{"compound": "C6Br6", "space_group": "P2_1/c", "system": "lattice parameters set to C6I6 values", "method": "rVV10", "remark": "doubtful", "hole mass (harmonic mean over directions) [m_e]": 2.146}
{"compound": "Au3Ni5", "space_group": "I-4m2", "method": "PBEsol+DMFT", "largest lasting moment of a d shell in the paramagnet [μB]": 0.413, "largest instantaneous moment of a d shell [μB]": 1.026, "mass enhancement of the quasiparticles": 2.721}